{"compound": "a-SiOₓ (x = 1.75, Si40O70 model)", "system": "reaction Si-Si + HBr → Si-Br + H-Si of one molecule with one Si-Si bond, at one 2.35 Å bond picked as typical, with the attacked Si bonded to 3 O and 1 Si, and the leaving Si to 3 O and 1 Si at angles of 106°, 109° and 117° to the bond", "method": "r²SCAN+rVV10", "remark": "not checked against measurements; the glass is a bond-switching model", "E(pre-reaction complex) − E(empty glass) − E(free molecule) [eV]": -0.15}
{"compound": "the gas-phase reaction CuCp(NCMe) → CuCp + MeCN", "system": "NCMe: acetonitrile", "method": "a collision-limit estimate on ωB97M(2)//PBE0-D3(BJ)", "remark": "not checked against measurements", "upper limit of log10 k∞ (k∞ in s⁻¹) at 200 °C": -1.5, "upper limit of log10 k∞ (k∞ in s⁻¹) at 300 °C": 1.8, "upper limit of log10 k∞ (k∞ in s⁻¹) at 400 °C": 4.1}
{"compound": "gaseous BH(OMe)2", "system": "name: dimethoxyborane", "method": "binary-encounter-Bethe (BEB) theory on Hartree-Fock orbitals with an ωB97M-V threshold", "remark": "this method missed its lab check", "peak electron-impact total ionization cross section (TICS) [Å²]": 10.2}
{"compound": "substitutionally As-doped HfS2 (P-3m1, 5.56% of S sites, 1.7×10²¹ cm⁻³)", "system": "bulk layered crystal, periodic array of neutral dopants, at the undoped r2SCAN+rVV10 lattice, no spin-orbit coupling", "method": "LAK on r²SCAN+rVV10 geometries", "remark": "not checked against measurements; its carriers are neither clearly free nor bound; the valence band edge is ill-defined", "shift due to doping of the lowest-energy minority-spin level arising from the splitting of the valence band maximum (VBM) [eV]": -0.223, "spectral weight of the lowest VBM-derived level (minority spin) [%]": 54, "shift due to doping of the second-lowest minority-spin level arising from the splitting of the valence band maximum (VBM) [eV]": 0.119, "2nd-lowest Ev sublevel spectral weight (minority spin) [%]": 7, "change in energy on doping of the third-lowest level of the split valence band edge, minority spin [eV]": 1.044, "minority-spin spectral-weight fraction of the third-lowest VBM-derived level [%]": 33}
{"compound": "β-Si3N4(0001) termination carrying 6.0 OH + 6.0 NH per nm²", "system": "F atom (bonded to B) of intact adsorbed BF3, coverage 0.67 per nm²", "method": "r²SCAN ΔSCF on r²SCAN+rVV10 geometries", "remark": "its lab check passed, but had no case like this; the surface is metastable, as it has a lower form; a bond of the surface opens", "F 1s BE (vs. E_vac of the adsorbate-free surface, one-point calibration to experiment) [eV]": 690.77}
{"compound": "α-Al2O3", "space_group": "R-3c", "system": "Ca on Al's site next to Zr on Al's site, charge +1, spin 1/2, about C1 symmetry, nucleus: Ca with 6 O at 2.06 to 2.40 Å, part of the defect, 4.08 Å from the atom with the most spin", "method": "r²SCAN on HSE06 geometries", "remark": "the isotropic part lacks core polarization", "⁴³Ca Fermi contact coupling [MHz]": -10.5, "anisotropic ⁴³Ca hyperfine constant b (A∥ = a + 2b) [MHz]": -3.77}
{"compound": "GaF3(01-12) at its fivefold site", "system": "ligand transfer F* + AlCl(CH3)2 → Cl* + AlF(CH3)2, which hands Cl to a top Ga atom (originally bonded to 5 F; already with 2 Cl in place of as many F), 2.01 nm² cell", "method": "RPBE//r²SCAN+rVV10", "remark": "not checked against measurements; other bonds change too; the ligand ends on another atom", "reaction energy from the separated reactants to the separated products [eV]": -0.45}
{"compound": "pristine iridium (111) substrate", "system": "C atom (bonded to H, O and 2 C; one of 4 alike) of intact adsorbed Ti(OiPr)4, coverage 0.63 per nm²", "method": "PBEsol ΔSCF on r²SCAN+rVV10 geometries", "remark": "its lab check passed, but had no case like this", "C 1s core-level binding energy (CLBE, Fermi-level reference, aligned to one measured peak) [eV]": 285.82}